Computed values

the gas-phase ligand exchange IrH3F3 + AlH3 → IrH4F2 + AlH2F | ωB97X-D3(BJ) (remark: a species has a lower, rearranged form) | Ir–H internuclear separation for the new bond in the first-listed product: 1.64 Å | MBO of the newly formed Ir–H bond in product 1: 0.79 | Hirshfeld partial charge on the Ir atom of the first product: 0.41 e